Calculated properties

formula & space group & theory & remark & result \\
\hline
tetragonal TiNb$_{2}$Ga & P4$_{2}$/mmc & MACE-MPA-0 (machine-learned potential) & - & C$_{44}$ 51.40 GPa; Poisson's ratio (Hill) 0.301; longitudinal wave velocity of the polycrystalline aggregate 5.260 km/s; transverse wave speed c$_{T}$ in a polycrystalline solid 2.805 km/s; elastic-constant Debye temperature T$_{D}$ 362.2 K \\
trigonal ScGaAlN$_{3}$ & P-3m1 & PET-OMAD-S (machine-learned potential) & - & C$_{44}$ 140.1 GPa; Poisson's ratio (Hill) 0.218; longitudinal wave velocity of the polycrystalline aggregate 9.056 km/s; transverse wave speed c$_{T}$ in a polycrystalline solid 5.437 km/s; elastic-constant Debye temperature T$_{D}$ 842.1 K \\
BaAgGa & P4/nmm & PET-OMat-S (machine-learned potential) & - & C$_{44}$ 9.77 GPa; Poisson's ratio (Hill) 0.341; longitudinal wave velocity of the polycrystalline aggregate 2.385 km/s; transverse wave speed c$_{T}$ in a polycrystalline solid 1.172 km/s; elastic-constant Debye temperature T$_{D}$ 126.5 K \\
trigonal WRuN$_{2}$ & P3m1 & PET-MAD-S 1.6 (machine-learned potential) & doubtful: it relaxed to a cell whose proportions differ from the given one's by over 8% & C$_{44}$ 54.15 GPa; Poisson's ratio (Hill) 0.406; longitudinal wave velocity of the polycrystalline aggregate 5.553 km/s; transverse wave speed c$_{T}$ in a polycrystalline solid 2.206 km/s; elastic-constant Debye temperature T$_{D}$ 326.9 K \\
trigonal CaLaCu$_{2}$As$_{2}$ & P-3m1 & PBEsol & - & C$_{44}$ 45.55 GPa; unscreened plasma energy averaged over polarisation directions 2.688 eV; in-plane Drude plasma frequency 3.116 eV; Drude plasma frequency for light polarized along c 1.502 eV; mean ρ$_{0}$ × λ over crystal directions 28.02 10⁻¹⁶ Ω m²; basal-plane ρλ 21.11 10⁻¹⁶ Ω m² \\
NbNiCuAl & F-43m & r²SCAN & - & C$_{44}$ 88.88 GPa; Poisson's ratio (Hill) 0.358; longitudinal wave velocity of the polycrystalline aggregate 5.898 km/s; transverse wave speed c$_{T}$ in a polycrystalline solid 2.772 km/s; elastic-constant Debye temperature T$_{D}$ 389.9 K \\
tetragonal IrRuGe$_{4}$ & P4/mmm & MACE-MPA-0 (machine-learned potential) & - & C$_{44}$ 24.43 GPa; Poisson's ratio (Hill) 0.438; longitudinal wave velocity of the polycrystalline aggregate 4.177 km/s; transverse wave speed c$_{T}$ in a polycrystalline solid 1.393 km/s; elastic-constant Debye temperature T$_{D}$ 182.4 K \\
cubic TiMo$_{2}$V & F-43m & PBEsol & - & C$_{44}$ 47.35 GPa; unscreened plasma energy averaged over polarisation directions 7.369 eV; mean ρ$_{0}$ × λ over crystal directions 4.801 10⁻¹⁶ Ω m²; Poisson's ratio (Hill) 0.368; longitudinal wave velocity of the polycrystalline aggregate 5.989 km/s; transverse wave speed c$_{T}$ in a polycrystalline solid 2.734 km/s \\